Calculated properties

compound, symmetry, case, functional, remark, result, measured
(1 0 1)-oriented Au4Pd2Ca surface, I4/mmm, thickness t = 4.2 Å, HSE06, doubtful, work function 4.96 eV, -
ordered Hf0.2Ti0.8Se1.6Te0.4, P-3m1, "neutral titanium self-interstitial, 45-atom cell, chemical potentials of the pure elements", HSE06+D3(BJ), doubtful: it includes the strain energy of another functional's geometry, formation enthalpy -1.28 eV, -
BiAu2Sr2, Cmmm, -, PBEsol, without LO-TO splitting, top zone-centre optical mode 128 cm⁻¹, -
OsRb2F6, Fm-3m, -, PBEsol, without LO-TO splitting, top zone-centre optical mode 603 cm⁻¹, -
CsMgAgS2, Cmme, "neutral Mg vacancy, 30-atom cell", r2SCAN+D3(BJ), "doubtful: the moment doesn't fit the electron count, so bands are partly filled on this k-mesh", calculated maximum gap around the Fermi energy 2.841 eV; calculated HOMO-LUMO gap 0.000 eV, -
Nb2TaZr3N6, P3m1, -, HSE06, -, density of states within about 0.4 eV of the Fermi energy 0.248 states/eV per atom, -
(11-20)-oriented ordered In0.6Ga0.4P0.4Sb0.6 surface, R3m, thickness t = 6.5 Å, HSE06, -, ionization energy 5.20 eV, -
(1 0 0)-oriented AlRu3Sc2 surface, Cmmm, thickness t = 8.7 Å, rev-vdW-DF2, doubtful: it includes the strain energy of another functional's geometry, surface energy 2.22 J m⁻², -
D03 AlFe3, -, "tantalum atom occupying an iron lattice site (next to 8 Fe), site fraction 1/24", PBEsol, -, substitutional energy -0.53 eV, -
MgZrN2, I41/amd, "(101) surface, 8.0 Å film", r2SCAN+SOC, -, EA 2.44 eV, -
CoLiRb2Cl6, P-3m1, "neutral oxygen interstitial, calculated in a cell of 30 atoms", r2SCAN+rVV10, -, calculated maximum gap around the Fermi energy 1.484 eV; calculated HOMO-LUMO gap 1.484 eV, -
ordered GaAs0.75Sb0.25, P1, -, HSE06, -, calculated maximum gap around the Fermi energy 0.525 eV; calculated HOMO-LUMO gap 0.525 eV, "GaAs0.75Sb0.25 (alloy, F-43m): band gap 1.08 eV (film, 300 K, photoemission)"
Al2Ag2SO3, C2, -, HSE06, -, calculated energy gap 2.20 eV, -
(1 0 0)-oriented PtIrLa3 surface, C2/m, thickness t = 14.2 Å, r2SCAN+SOC, doubtful: it includes the strain energy of another functional's geometry, surface energy 0.79 J m⁻², -
Ca2Pd, P31m, "Ag substituting for Pd (site 2 of 2), 1 in 9", HSE06, -, density of states within about 0.4 eV of the Fermi energy 0.438 states/eV per atom, -
Ru3Ca2O8, P1, -, TM, -, maximum local spin moment 1.479 Bohr magnetons, -
ordered Ba0.5Sr1.5MgSi2O7, Cm, -, r²SCAN, -, E_form -3.28 eV atom⁻¹, -
Y3Mg2, P4/mmm, "neutral yttrium on the magnesium site (site 1 of 2), calculated in a cell of 40 atoms", r²SCAN, -, average displacement of first-nearest-neighbor atoms away from the defect site 0.109 Å; max. displacement of host atoms 0.174 Å, -
Pt5Fe4V, P4/mmm, -, HISS, -, density of states within about 0.2 eV of the Fermi energy 0.344 states/eV per atom; spin polarization near E_F -15.90 %; maximum local spin moment 3.489 Bohr magnetons, -
CrSeBr, P3m1, "sheet, 3 layers", r2SCAN+rVV10, -, maximum local spin moment 3.082 Bohr magnetons; element-resolved orbital moment for the most magnetic element 0.004 Bohr magnetons, -
In2Ag3AuNi6, P3m1, "neutral nickel monovacancy (next to 2 Ag, 1 Au, 3 In and 4 Ni), calculated in a cell of 36 atoms", r²SCAN, -, average displacement of first-nearest-neighbor atoms away from the defect site -0.037 Å; max. displacement of host atoms 0.169 Å, -
Ca5Mg3C16, Fmmm, -, HSE06, -, ρ_calc 2.054 g/cm^3; mean distance to the closest neighbouring atom 1.623 Å; unit-cell parameter a 10.49 Å; b-axis length 11.41 Å; c-axis lattice parameter 12.58 Å; average distance d_avg from Mg to the 2 nearest atoms 2.175 Å, -
CrLaAs2, R-3m, -, MACE-MPA-0 (machine-learned potential), -, C44 57.67 GPa; ν_VRH 0.254; longitudinal sound velocity v_l (polycrystalline) 4.368 km s⁻¹; shear sound speed (polycrystalline) 2.508 km s⁻¹; elastic Debye temperature θ_D 297.2 K, -
AlCuNiZr, F-43m, -, r²SCAN, -, density of states within about 0.4 eV of the Fermi energy 0.444 states/eV per atom, -
Y3CuGa2Al3, P31m, "neutral Y-on-Al antisite, 27-atom cell", r2SCAN+SOC, -, density of states within about 0.4 eV of the Fermi energy 0.424 states/eV per atom, -
(0 0 1)-oriented Ga2InPd8 surface, Immm, thickness t = 6.1 Å, PBEsol, -, surface energy 1.69 J m⁻², -
Sn2CaS5, Pmmn, "2D form, number of layers: 3", HSE06+D3(BJ), -, calculated energy gap 2.28 eV, -
(10-10)-oriented TiPo surface, P63/mmc, thickness t = 9.7 Å, LDA, doubtful: it includes the strain energy of another functional's geometry, surface energy 0.70 J m⁻², -
NbLaBa2O6, C2/m, "silver atom occupying a niobium lattice site, site fraction 1/4", PBEsol, -, substitutional energy 10.80 eV, -
In6Al2N4As3P, Cm, -, r²SCAN, -, ρ_calc 5.010 g/cm^3; mean distance to the closest neighbouring atom 2.166 Å; unit-cell parameter a 12.52 Å; b-axis length 7.547 Å; c-axis lattice parameter 9.011 Å; β angle of the conventional unit cell 124.8 deg, -
Cu2Pd5Sb, Fmmm, "lead atom occupying an antimony lattice site, site fraction 1/4", HSE06, -, substitutional energy 0.86 eV, -
Au2Ir6TaY7, I4/mmm, pair arrangement: intermediate, MS-PBEl, doubtful: it includes the strain energy of another functional's geometry, pair interaction energy E_int (negative values indicate attraction) -0.028 eV, -